{"formula": "a-InGaZnO4", "case": "Ga atom (neighbours O at 1.83, 1.86, 1.86 and 1.87 Å; nearest metal Zn at 2.81 Å; 2.53 Å from the defect) at interstitial H (charge 0; as H on metal; nearest metals Zn at 2.0 Å, Ga at 2.3 Å, Ga at 2.5 Å, Zn at 2.6 Å and Zn at 2.7 Å)", "xc": "r²SCAN", "remark": "a learned potential made the glass; the structure isn't a minimum in HSE06; this form is never the stable one in HSE06", "s-projected atomic spin population (PAW sphere) [electrons]": -0.002, "spin-up minus spin-down p occupancy of the atom's PAW sphere [electrons]": -0.003, "local d spin magnetization in the PAW sphere [electrons]": 0.001}